Simulation summary

r2SCAN gives the Mössbauer signal from 197Au nuclei in Ba4AuSi22 [Ama2, #40] a quadrupole splitting (Au) of -0.29 mm/s, a field gradient Vzz (Au) of -2.73 ×10²¹ V/m² and a field gradient's asymmetry (Au) of 0.12.
r2SCAN gives the Mössbauer signal from 197Au nuclei in Ni2AuAl [P4/mmm, #123] a quadrupole splitting (Au) of -1.51 mm/s, a field gradient Vzz (Au) of -14.2 ×10²¹ V/m² and a field gradient's asymmetry (Au) of 0.00.
r2SCAN gives the Mössbauer signal from 193Ir nuclei in Hg2IrF8 [C2/m, #12] a quadrupole splitting (Ir) of -6.67 mm/s, a field gradient Vzz (Ir) of -41.6 ×10²¹ V/m² and a field gradient's asymmetry (Ir) of 0.49.
r2SCAN predicts that the Mössbauer signal from 197Au nuclei in Sc3NiAu2Zn3 [P-62m, #189] has a quadrupole splitting (Au) of 1.42 mm/s, a field gradient Vzz (Au) of 13.4 ×10²¹ V/m² and a field gradient's asymmetry (Au) of 0.00.
r2SCAN gives the 193Ir Mössbauer spectrum of Y2IrSi3 [P63/mmc] a quadrupole splitting (Ir) of 5.06 mm/s, a field gradient Vzz (Ir) of 32.8 ×10²¹ V/m² and a field gradient's asymmetry (Ir) of 0.00.
r2SCAN predicts that the Mössbauer signal from 197Au nuclei in Ba2AuZnGe2 [P-6m2, #187] has a quadrupole splitting (Au) of 3.50 mm/s, a field gradient Vzz (Au) of 33.0 ×10²¹ V/m² and a field gradient's asymmetry (Au) of 0.00.
r2SCAN gives the 197Au Mössbauer spectrum of Ba2AuGa [P21/m] a quadrupole splitting (Au) of -4.42 mm/s, a field gradient Vzz (Au) of -41.5 ×10²¹ V/m² and a field gradient's asymmetry (Au) of 0.16.
r2SCAN predicts that the 197Au Mössbauer spectrum of La2NiAuC [P4/mmm] has a quadrupole splitting (Au) of -0.49 mm/s, a field gradient Vzz (Au) of -4.64 ×10²¹ V/m² and a field gradient's asymmetry (Au) of 0.00.
r2SCAN predicts that the 197Au Mössbauer spectrum of Ta5W4Au [P4/mmm] has a quadrupole splitting (Au) of -1.11 mm/s, a field gradient Vzz (Au) of -10.4 ×10²¹ V/m² and a field gradient's asymmetry (Au) of 0.00.
r2SCAN gives the Mössbauer signal from 197Au nuclei in Ca2Au4Al5 [Fmmm, #69] a quadrupole splitting (Au) of -2.28 mm/s, a field gradient Vzz (Au) of -21.4 ×10²¹ V/m² and a field gradient's asymmetry (Au) of 0.19.
r2SCAN predicts that the Mössbauer signal from 197Au nuclei in Mg8PdAu2 [C2/m, #12] has a quadrupole splitting (Au) of 1.06 mm/s, a field gradient Vzz (Au) of 8.95 ×10²¹ V/m² and a field gradient's asymmetry (Au) of 0.85.
r2SCAN gives the 197Au Mössbauer spectrum of La3Ag3Au [Imm2] a quadrupole splitting (Au) of 2.93 mm/s, a field gradient Vzz (Au) of 27.6 ×10²¹ V/m² and a field gradient's asymmetry (Au) of 0.13.